Calculated properties

## SrZnGa [Imm2, no. 44]
BLYP results
remark: doubtful: it includes the strain energy of another functional's geometry
energy of formation: -0.42 eV per atom